Computed values

We ran HSE06 on As on N's site in β-Si3N4 (P63/m) (charge +1, spin 1/2, on the N site with 3 Si at a mean 1.73 Å, about C3h symmetry, nucleus: Si with 4 N at 1.73 to 1.77 Å, 3.38 Å from the atom with the most spin, mean of 6 alike) (remark: this charge is never the stable one; the isotropic part lacks core polarization) and found that its ²⁹Si isotropic hyperfine coupling constant is 2.56 MHz and its axial spin-dipolar term b of the ²⁹Si A-tensor (A∥ = a_iso + 2b) is -0.47 MHz. When a Pt_Si-Oᵢ pair in c-silicon (charge +1, spin 1/2, about Cs symmetry, nucleus: Si with 3 Si at 2.36 to 2.39 Å and 1 Pt at 2.37 Å, 2.37 Å from the atom with the most spin, mean of 2 alike) is calculated with PBEsol on HSE06 geometries (remark: probably depends on the cell's size; the isotropic part lacks core polarization), the ²⁹Si isotropic hyperfine coupling constant is -9.84 MHz and the axial spin-dipolar term b of the ²⁹Si A-tensor (A∥ = a_iso + 2b) is -6.17 MHz. When an O_C-O_C pair in 4H-silicon carbide (4H polytype, charge +1, spin 1/2, on the hexagonal site of C and the hexagonal site of C, about C1 symmetry, nucleus: Si with 3 C at 1.86 to 1.93 Å and 1 Si at 2.36 Å, 3.25 Å from the atom with the most spin) is calculated with PBEsol on HSE06 geometries (remark: this charge is never the stable one; the isotropic part lacks core polarization), the ²⁹Si isotropic hyperfine coupling constant is 14.5 MHz and the axial spin-dipolar term b of the ²⁹Si A-tensor (A∥ = a_iso + 2b) is 1.73 MHz. When an Oᵢ-Oᵢ pair in α-quartz silicon dioxide (No. 154) (charge 0, spin 1, about C1 symmetry, nucleus: Si with 4 O at 1.60 to 1.62 Å, 2.82 Å from the atom with the most spin) is calculated with DD-PBE0 on HSE06 geometries (remark: the isotropic part lacks core polarization), the ²⁹Si isotropic hyperfine coupling constant is -0.51 MHz and the axial spin-dipolar term b of the ²⁹Si A-tensor (A∥ = a_iso + 2b) is -0.50 MHz.